Calculated properties

compound & symmetry & system & functional & remark & result \\
\hline
gaseous CF2ClBr & - & name: bromochlorodifluoromethane & G0W0@ωB97X-D3(BJ)//ωB97X-D3(BJ) & - & E$_B$ of occupied level 7 (numbered from the HOMO, degenerate levels grouped) 16.9 eV; E$_B$ of occupied level 8 (numbered from the HOMO, degenerate levels grouped) 19.2 eV \\
polar Pca2₁ HfO$_2$ containing Sr on 6.25% of cation sites together with compensating O-site vacancies on 3.12% of O sites & - & film orientation (001), biaxial strain 0%, one Hf$_{30}$Sr$_2$O$_{62}$ SQS, switching path: uniform, polar ↔ spacer layer swap & HSE06 on r2SCAN+rVV10 geometries & not checked against measurements & ΔE$_{sw}$ (switching barrier) 67.5 meV per formula unit \\
monoclinic HfO2 & P21/c & Pd on Hf's site, charge +1, spin 1/2, about C1 symmetry, nucleus: O with 1 Pd at 2.01 Å and 2 Hf at 2.32 to 2.33 Å, with the most spin & DD-PBE0 on HSE06 geometries & - & ¹⁷O A$_{iso}$ -54.2 MHz; ¹⁷O dipolar hyperfine coupling T (A∥ = a$_{iso}$ + 2T) -124 MHz; ¹⁷O quadrupolar coupling constant C$_Q$ -12.0 MHz; N↑ − N↓ in the atom's Voronoi cell 0.845 electrons \\
alpha-quartz SiO$_2$ & P3$_2$21, No. 154 & C$_{\mathrm{Si}}$–C$_{\mathrm{Si}}$, global-minimum configuration found for each charge state & HSE06 & the supercell may bias an open shell's anisotropy; not checked against measurements & ∂E^f/∂ε$_{biax}$, (001) plane, tensile ε > 0, q = +1, E$_F$ = VBM 129 meV/%; strain derivative of the defect formation energy for uniaxial stress along [100] (tensile strain positive), charge state +1, E$_F$ at the VBM, minimum over defect orientations 16 meV/%; maximum strain derivative of the defect formation energy over orientations, uniaxial tension along [100], charge state +1, Fermi level at the VBM 95 meV/% \\
Co(CO)$_3$(NO)* dissociation to Co(CO)$_3$* and NO* on the Si-terminated CoSi$_2$(111) surface at a precoverage of 8.1 Cl nm⁻² & - & simulation cell of 1.12 nm² in the surface plane & harmonic transition-state theory on r2SCAN+rVV10//rev-vdW-DF2 & the same calculation in rev-vdW-DF2 missed its lab check on clean surfaces' barriers; the surface itself rearranges; only an estimate, as no saddle converged; may be too fast, as any rise to the separated fragments isn't counted & log10 k$_{fwd}$ (s⁻¹) at 200 °C -11.2; log10 k$_{fwd}$ (s⁻¹) at 300 °C -6.9; log10 k$_{fwd}$ (s⁻¹) at 400 °C -3.9; log10 of the probability of reaction per impinging gas molecule at 300 °C, provided the layer does not block it -21.0 \\
bare C54-TiSi2(001) & - & surface Ti atom (bonded to H and 8 Si; 0.1 Å below the adsorbate-free surface's top heavy atom) beside intact adsorbed W(NtBu)2(NMe2)2, coverage 0.64 per nm² & RPBE ΔSCF on r2SCAN+rVV10 geometries & its lab check passed, but had no case like this; the thin slab distorts; the surface is metastable, as it has a lower form; partly dissociated, with a bond stretched by over 18%; its calibration, in a metal, may not carry over; a bond of the surface opens & Ti 2p3/2 binding energy (referenced to the Fermi level, calibrated to one measured line) 453.60 eV \\
zincblende CdTe & - & Pb$_{\mathrm{Cd}}$ center, charge 0, atom: Te with 3 Cd at 2.83 Å and 1 Pb at 3.10 Å, 3.1 Å from the defect & r2SCAN & - & ground-state partial charge on tellurium from Bader analysis -0.63 e; Δq$_{Bader}$(Te) relative to the pristine bulk -0.03 e \\
ZrSiO4 & I41/amd & interstitial H next to interstitial H, charge -1, spin 1/2, about C1 symmetry, nucleus: Zr with 8 O at 2.15 to 2.30 Å and 2 H at 2.29 to 2.46 Å, 3.63 Å from the atom with the most spin & r2SCAN on HSE06 geometries & hardly checked against measurements for such a metal; this charge is never the stable one; the orbital term is left out, and may be large; the isotropic part lacks core polarization; in a test radical the isotropic part was over 25% off the all-electron value & Zr-91 spin-dipolar hyperfine constant A$_{dip}$ (A∥ = A$_{iso}$ + 2A_dip) 6.04 MHz \\
bare Rh(111) & - & ordered monolayer of the carboxylic acid C7HF5O2 (R-COOH → RCOO* + ½ H2, R = pentafluorophenyl) & optB88-vdW on rev-vdW-DF2 geometries & this kind of calculation missed its lab check & packing density with the lowest energy per molecule among 2.68, 3.22 and 4.02 4.02 molecules/nm² \\
alpha-Al$_2$O$_3$ & - & N$_{\mathrm{O}}$ center, net spin moment: 1 μB for charge +2, 0 μB for charge +1 & DD-r2SCAN & the spin is unsure; such values missed their lab check & structural relaxation energy of the q = +2 state from the atomic positions of the q = +1 state 1.89 eV; Huang–Rhys factor S for relaxation in charge state +2 from the geometry of charge state +1 26; 1D effective phonon energy ħΩ, charge +2, +2/+1 CCD 66 meV; structural relaxation energy of the q = +1 state from the atomic positions of the q = +2 state 1.96 eV; Huang–Rhys factor S for relaxation in charge state +1 from the geometry of charge state +2 28; 1D effective phonon energy ħΩ, charge +1, +2/+1 CCD 65 meV \\
gaseous Ag(allyl) & - & name: (allyl)silver & binary-encounter-Bethe (BEB) theory on G0W0 levels//ωB97X-D3(BJ) & not checked against measurements & electron-impact TICS at 50 eV 14.2 Å²; electron-impact TICS at 70 eV 14.8 Å²; electron-impact TICS at 100 eV 14.5 Å²; electron-impact TICS at 200 eV 11.7 Å²; electron-impact TICS at 500 eV 7.00 Å²; electron-impact TICS at 1000 eV 4.28 Å² \\
cubic Sc$_2$O$_3$ & Ia-3, No. 206 & Au$_{\mathrm{i}}$ center & r2SCAN with HSE06 band edges & a lower state may be missing; such peaks were too low in GaN & E$_{em}$ (radiative h⁺ capture, initial charge -1) 1.94 eV \\